First-principles data

DD-PBE0 on HSE06 geometries run on bixbyite In2O3 [Ia-3], Sn on In's site next to Zn on In's site, charge +1, spin 1/2, on the In site with 6 O at a mean 2.19 Å and the In site with 6 O at a mean 2.19 Å, about C1 symmetry, nucleus: Zn with 4 O at 2.01 to 2.15 Å, part of the defect, 2.63 Å from the atom with the most spin (remark: a lower, rearranged state exists; the sign means little, as η is near 1) finished: eQV_zz/h (⁶⁷Zn) = -9.78 MHz
HSE06-D3(BJ)//r2SCAN+rVV10 run on PbF2(111) in the β phase, reaction Pb* + F* + HCl(g) → PbCl* + HF(g) at a top Pb atom (originally bonded to 7 F), 1.35 nm² supercell (remark: not checked against measurements; may include a rearrangement of the surface) finished: reaction energy of the ligand uptake step = -0.26 eV
DD-r2SCAN run on monoclinic HfO2 [P21/c], Lu on Hf's site next to interstitial Li, in its lowest form at each charge (remark: not checked against measurements) finished: relaxation volume for q = +1, EF at the VBM = 7.9 Å3, relaxation volume in charge state +1 with the Fermi level at the conduction band minimum = 9.2 Å3
RPBE//rev-vdW-DF2 run on reaction SiH2Cl2* → SiH2Cl* + Cl* on Si-terminated IrSi(011) (axes b < a < c) precovered with 8.9 Cl per nm², supercell area of 1.57 nm² (remark: the layer rearranges into a higher form than its reference, and a lower one may exist) finished: reverse barrier referenced to the products adsorbed separately = 0.45 eV, Ea,app (from the gas-phase reactant) = 2.27 eV
r2SCAN molecular dynamics run on Si(100)-2×1 fully covered by H-Si-Si-H dimers, one impact of a neutral 50 eV Ar atom, polar angle 75° from the surface normal, flight line 1.61 Å from H 1.4 Å over the top and 0.75 Å from H 1.4 Å over the top, slab temperature 0 K, depth = distance below the highest host atom, negative if above (remark: one trajectory, not a mean) finished: change in potential energy ΔU at t = 175.3 fs = 8.80 eV, change in potential energy ΔU at t = 216 fs = 7.08 eV, change in potential energy ΔU at t = 337.3 fs = 7.71 eV
RPBE//r2SCAN+rVV10 run on Cu2O(111) (initially clean) + 4.8 HCl(ads) per nm², removal of one surface atom as H2O(g), 1.24 nm² supercell (remark: not checked against measurements; a rebuilt layer, which a real surface needn't reach; an upper bound) finished: minimum removal energy over the sites sampled, any ligands coming from the surface = 0.42 eV
rev-vdW-DF2//r2SCAN+rVV10 run on amorphous Si3N4 with 4.3 F and 4.3 NH per nm², etch step (*N)SiF3 + CF4(g) → *N(CF3) + SiF4(g) (CF4 breaking the last Si-N back bond; once the site has reacted with 2 HF), at the Si that starts bonded to F at 1.57, F at 1.58, F at 1.58 and N at 1.67 Å, whose 1.67 Å bond breaks, 1.16 nm² cell (remark: not checked against measurements; one patch of a glass that a learned potential made; one site of one small amorphous model; the surface is metastable, as it has a lower form) finished: reactant adsorption energy (negative if bound) = -0.31 eV
PBEsol + harmonic transition-state theory on rescaled r2SCAN geometries and vibrations run on Ti2CN [I41/amd, #141], O diffusing interstitially, O on the N site with that N atom displaced, slowest direction, in the (001) plane (remark: not checked against measurements; the lowest interstitial has a host atom off its site, which may take a high barrier to reach; in the undisturbed crystal it would dissolve less, bind to vacancies much more strongly and perhaps move faster; most of the impurity would be trapped at vacancies, so a measured diffusivity would be lower; reaching this path from the most stable site may cost more) finished: base-10 logarithm of the diffusivity D (m²/s) at 100 °C = -36.3, base-10 logarithm of the diffusivity D (m²/s) at 400 °C = -23.7, base-10 logarithm of the diffusivity D (m²/s) at 800 °C = -17.8, diffusion Ea (local Arrhenius slope, 400 °C) = 2.10 eV, log₁₀[D₀/(m² s⁻¹)] at 400 °C = -8.0
r2SCAN+rVV10 run on tetragonal (P42/nmc) HfO2 with K on 6.25% of the cation sites and compensating vacancies on 4.69% of the O sites, stress-free, one quasi-random Hf30K2O61 cell (remark: this method missed its lab check; the polar phase is strongly distorted; the tetragonal cell is distorted, and is tetragonal only on average) finished: relative energy with respect to the ferroelectric Pca2_1 phase = -53.9 meV per formula unit
RPBE//rev-vdW-DF2 run on SiH3Cl on NiSi(111) (Ni/Si termination) precovered by 1-dimethylamino-2-propoxide at 1.9 per nm², 1.54 nm² cell, dmap: 1-dimethylamino-2-propoxide (remark: the same calculation in rev-vdW-DF2 missed its lab check on clean surfaces; the layer has a lower arrangement that the search missed; the clean surface's cell may differ in width; it binds differently on the clean surface) finished: ΔE_ads relative to the clean surface (positive = weaker adsorption) = 0.22 eV
r2SCAN+rVV10 run on hydroxylated α-cristobalite SiO2(101) (single silanols, 4.9 OH/nm²), reaction O-Nb(OEt)4* + H2O → O-Nb(OH)(OEt)3* + EtOH (co-reactant's ligand exchange; following O-H* + Nb(OEt)5 → O-Nb(OEt)4* + EtOH; the grafted Nb is bonded to one O and one OH of the surface), cell area 1.63 nm² finished: final-state Nb–O bond length (new bond) = 2.05 angstrom, final-state H–O bond length (new bond) = 0.99 angstrom
r2SCAN+rVV10//rev-vdW-DF2 run on breakdown of CH2CCC already adsorbed on Co/Si-terminated CoSi2(110) into CH2C* and C2* (remark: not checked against measurements) finished: ΔE of reaction with adsorbates at infinite separation = 0.79 eV